Simulation summary

Mg₂Sc₂Ag₃ (10-11) in R-3m (8.1 Å film) was studied in PBEsol, where its surface formation energy equals 1.19 J/m^2.
Within PBEsol, V₇Co (100) in I4/mmm (8.2 Å film) is found to have a surface formation energy of 2.86 J/m^2.
The (001) surface of AuCu3Al2 in I41/amd (23.0 Å film) was studied in PBEsol, where its surface formation energy equals 1.82 J/m^2.
Within PBEsol, KZn₄P₃ (11-20) in R-3m (4.0 Å film) is found to have a surface formation energy of 0.52 J/m^2.
Ta₄Mo (100) in I4/m (10.9 Å film) was studied in EAM (force field), where its surface formation energy equals 2.38 J/m^2.
CuBSSe (010) in Cc (7.2 Å film) was studied in r2SCAN+SOC (remark: doubtful: it includes the strain energy of another functional's geometry), where its surface formation energy equals 0.37 J/m^2.
Within PBEsol, TiW₈ (110) in I4/mmm (20.1 Å film) is found to have a surface formation energy of 3.51 J/m^2.
Hf₂ZrIn₃ (010) in Cmmm (19.7 Å film) was studied in PBEsol, where its surface formation energy equals 1.47 J/m^2.
Within r²SCAN, Ti₃InN (010) in C2/m (4.1 Å film) is found to have a surface formation energy of 1.70 J/m^2.
KRhSe₂ (11-20) in R-3m (7.7 Å film) was studied in HSE06 (remark: doubtful: it includes the strain energy of another functional's geometry), where its surface formation energy equals 0.64 J/m^2.
Within HSE06, SrPtIn (10-10) in P-62m (13.1 Å film) (remark: doubtful: it includes the strain energy of another functional's geometry) is found to have a surface formation energy of 0.77 J/m^2.
CmO₂ (110) in Fm-3m (9.5 Å film) was studied in LDA+U, where its surface formation energy equals 1.27 J/m^2.
ordered InCl₀.₆I₀.₄ (100) in C2/m (6.3 Å film) was studied in PBEsol, where its surface formation energy equals 0.09 J/m^2.
Within r²SCAN, TaMo₆ (0001) in R-3m (12.7 Å film) is found to have a surface formation energy of 3.43 J/m^2.
A (010)-oriented surface of tungsten diarsenide (WAs₂) in Cmc2₁ (11.7 Å film) was studied in HSE06 (remark: doubtful: it includes the strain energy of another functional's geometry), where its surface formation energy equals 1.22 J/m^2.
A (001)-oriented surface of chromium tetraphosphide (CrP₄) in C2/c (7.9 Å film) was studied in PBEsol (remark: doubtful), where its surface formation energy equals 1.08 J/m^2.
Within r2SCAN+rVV10, Ca₃InN₃ (001) in Cmcm (12.5 Å film) (remark: doubtful: it includes the strain energy of another functional's geometry) is found to have a surface formation energy of 0.83 J/m^2.
Within PBEsol, ordered In₀.₅Al₀.₅N (010) in Pna2₁ (6.6 Å film) is found to have a surface formation energy of 1.86 J/m^2.
Mg₄Pd₂GaAl (11-20) in P-6m2 (10.9 Å film) was studied in r²SCAN, where its surface formation energy equals 1.20 J/m^2.
Within r²SCAN, a (100)-oriented surface of yttrium indium oxide (YInO₃) in Pnma (8.7 Å film) is found to have a surface formation energy of 1.42 J/m^2.
La₂Au₆Al (11-20) in P-3m1 (6.3 Å film) was studied in r²SCAN, where its surface formation energy equals 0.94 J/m^2.
The (10-10) surface of Mo2Zn in P-3m1 (11.5 Å film) was studied in PBEsol, where its surface formation energy equals 3.17 J/m^2.
Within LDA, Ag₂SnSe₃ (010) in Cmc2₁ (11.0 Å film) (remark: doubtful: it includes the strain energy of another functional's geometry) is found to have a surface formation energy of 0.35 J/m^2.
The (111) surface of Sc2Ir6B in Fm-3m (4.6 Å film) was studied in HSE06 (remark: doubtful: it includes the strain energy of another functional's geometry), where its surface formation energy equals 2.58 J/m^2.